Computed values

Task: estimate the OFR2 result for tetragonal Ag1 Au1 Mg1 Y1 (space group No. 139).
Answer: density of electronic states g(E) within roughly 0.4 eV on either side of the Fermi level 0.531 states/eV per atom and formation energy referenced to the P4/mmm phases of MgYAu2 and MgYAg2 -9.300 meV per atom

Q: What does LDA give for neutral antisite Te on the Ge sublattice in orthorhombic Co1 Ge1 Te1 (space group No. 61) (24 atoms per supercell, pure elements as reference) (remark: doubtful: it includes the strain energy of another functional's geometry)?
A: The E_f is 0.9 eV.

Q: What does HSE06 give for MnFe2Ge (space group F-43m)?
A: The calculated bandgap energy is 0.0 eV.

Task: estimate the r2SCAN+SOC result for a (010) slab of orthorhombic Ag2 Ga1 In1 Sr1 (space group No. 44) (film thickness 8.9 Å) (remark: doubtful).
Answer: density of electronic states g(E) within roughly 0.2 eV on either side of the Fermi level 0.359 states/eV per atom

Task: estimate the MS0 result for neutral interstitial S in rhombohedral Cd8 S7 Se1 (space group No. 160) (48 atoms per supercell, pure elements as reference) (remark: doubtful: it includes the strain energy of another functional's geometry).
Answer: E_f 1.9 eV

Task: estimate the PBEsol result for a (110) slab of tetragonal Fe1 Mo4 Nb5 (space group No. 123) (film thickness 9.0 Å).
Answer: spin polarization around the Fermi energy 3.59 % and largest on-site spin moment 1.222 μ_B

Q: What does HISS+SOC give for the (100) surface of BaAu2InBi (space group I-4m2) (7.0 Å film)?
A: The workfunction is 3.7 eV.

Q: What does PBEsol give for monoclinic In1 N3 Si1 Zn1 (space group No. 9)?
A: The lattice parameter a is 9.721 angstrom, the lattice parameter b is 5.626 angstrom, the c-axis length is 5.177 angstrom, the D_calc is 5.872 g cm⁻³, the average nearest-neighbor distance ⟨dNN⟩ is 1.848 angstrom and the ∠(a, c) of the conventional cell is 90.07 deg.

Task: estimate the HSE06 result for a (10-10) slab of hexagonal Cu2 Sn1 Zr1 (space group No. 194) (film thickness 7.4 Å).
Answer: workfunction 3.4 eV

Q: What does r2SCAN+D3(BJ)-ATM give for cubic Nb1 Rh1 Ru1 Sc1 (space group No. 216)?
A: The calculated bandgap energy is 0.0 eV.

Task: estimate the HSE06 result for tetragonal Ni1 Rh1 (space group No. 141).
Answer: density of electronic states g(E) within roughly 0.4 eV on either side of the Fermi level 0.878 states/eV per atom

Q: What does HSE06 give for a substitutional Ru impurity at the Co site in hexagonal Co3 Si1 (space group No. 194) (1 out of 18)?
A: The ΔE_sub is -0.5 eV.